DFT results

Within MACE-MPA-0 (machine-learned potential), monoclinic La3Y2ScO6 in C2/m is found to have a volume of 20.8 A^3/atom.
YMnSi in Pnma was studied in PBEsol+DMFT, where its largest long-lived d-shell local moment in the paramagnetic state equals 3.240 Bohr magnetons and its highest instantaneous on-site magnetic moment of the d electrons equals 3.457 Bohr magnetons.
A sheet of LaHI2 was studied in HSE06, where its conduction band minimum below the vacuum level equals 2.83 eV.
A neutral Pt self-interstitial in tetragonal Pt5GaP in P4/mmm (28-atom cell) was studied in MS-PBEl, where its average DOS within approximately ±0.4 eV of the Fermi level equals 0.346 states/eV per atom.
A Br atom occupying a Te lattice site (3-fold site) in rhombohedral In3Te4 in R-3m (1 in 16) was studied in r2SCAN+D3(BJ), where its lattice parameter a equals 4.283 Å, its unit-cell edge length c equals 40.80 Å, its ⟨d⟩ from the doped site to its 3 NNs equals 2.924 Å and its per-atom volume change ΔV/V0 equals -0.212 %.
An I atom occupying a Se lattice site (site 1 of 5) in monoclinic Nb2W2S3Se5 in Pm (1 in 10) was studied in r2SCAN+D3(BJ), where its average DOS within approximately ±0.4 eV of the Fermi level equals 0.354 states/eV per atom.
Within r2SCAN, a neutral vacancy on the H sublattice in cubic Rb2PdH6 in Fm-3m (36-atom cell) is found to have a mean outward NN displacement Δr around the defect of 0.018 Å and a largest host-atom relaxation distance of 0.046 Å.
Within HISS, a Se atom occupying a S lattice site in orthorhombic palladium phosphide sulfide in Pbcn (1 in 16) is found to have a calculated maximum bandgap in the neighbourhood of the Fermi energy of 2.270 eV and a calculated HOMO-LUMO gap of 2.270 eV. In experiments on undoped PdPS (Pbcn), the band gap is 1.4 eV (single crystal, 300 to 450 K, thermal gap, twice the activation energy, resistivity vs temperature).
Within PBEsol, the (110) surface of Hf2NbGa in P4/mmm (12.1 Å film) is found to have an E_vac − EF of 4.41 eV.
The (010) surface of orthorhombic MnNi5 in Cmmm (20.9 Å film) was studied in PBEsol, where its average DOS within approximately ±0.2 eV of the Fermi level equals 1.352 states/eV per atom, its degree of spin polarisation around EF equals -14.60 % and its largest local spin magnetic moment μ_spin equals 3.044 Bohr magnetons.
The (110) surface of tetragonal TaNi4Al5 in P4/mmm (8.0 Å film) was studied in SCAN+rVV10, where its E_vac − EF equals 4.75 eV.
Sc3Ti3Zn7 in R3m was studied in HSE06, where its calculated bandgap energy equals 0.00 eV.
Br substituting for Te in HgZn3Se3Te in P3m1 (1 in 4) was studied in r2SCAN+rVV10, where its substitution energy E_sub equals -0.50 eV.
Within PBEsol, a Bi atom occupying a Ta lattice site (site 3 of 3) in trigonal Ta3Nb2V2N7 in P3m1 (16.7% Bi) (remark: doubtful) is found to have a total magnetization of the cell of 0.162 Bohr magnetons and a largest local spin magnetic moment μ_spin of 0.026 Bohr magnetons.
D022 niobium trialuminide in I4/mmm was studied in PBEsol+DMFT, where its largest long-lived d-shell local moment in the paramagnetic state equals 0.088 Bohr magnetons, its highest instantaneous on-site magnetic moment of the d electrons equals 1.700 Bohr magnetons and its mass enhancement m*/m equals 1.084.
A vanadium atom occupying an In lattice site in rock salt indium(III) nitride (1 in 16) was studied in PBEsol+DMFT, where its largest long-lived d-shell local moment in the paramagnetic state equals 2.016 Bohr magnetons and its highest instantaneous on-site magnetic moment of the d electrons equals 2.264 Bohr magnetons.
orthorhombic Hf4SiN2 in Cmcm was studied in rev-vdW-DF2, where its average DOS within approximately ±0.4 eV of the Fermi level equals 0.359 states/eV per atom.
Within PBEsol, a Li atom occupying a Cu lattice site (site 1 of 2) in permingeatite (Cu3SbSe4) (1 in 12) is found to have an average DOS within approximately ±0.4 eV of the Fermi level of 0.373 states/eV per atom.
The (10-11) surface of hexagonal CaPt6B2 in P6/mmm (3.6 Å film) was studied in r2SCAN, where its nearest-neighbor distance averaged over all atoms equals 2.188 Å, its slab thickness between the outermost nuclei equals 1.983 Å and its smallest interatomic separation equals 2.076 Å.
A Pb atom occupying an In lattice site (site 3 of 5) in triclinic In5Ga2P7 in P1 (1 in 10) was studied in PET-MAD-S 1.6 (machine-learned potential), where its substitution energy E_sub equals 1.44 eV.
Within HSE12s, monoclinic La2IrRh2Hg in C2/m is found to have an average DOS within approximately ±0.4 eV of the Fermi level of 0.513 states/eV per atom and an energy relative to the composition-weighted average of La2Rh3Hg and La2Ir3Hg in their R-3m forms of 1.958 meV/atom.
Within r2SCAN+SOC, the (100) surface of orthorhombic CsCuS in Cmcm (10.5 Å film) is found to have a conduction band minimum below the vacuum level of 0.79 eV.
The (010) surface of Rb4IrO4 in C2/m (9.7 Å film) was studied in PBEsol (remark: doubtful: two programs disagree under PBEsol), where its surface energy γ equals 0.57 J m⁻².
Within r2SCAN, orthorhombic Al2InGaP3Sb in Amm2 (remark: doubtful) is found to have an average electron effective mass of 0.21 m_0.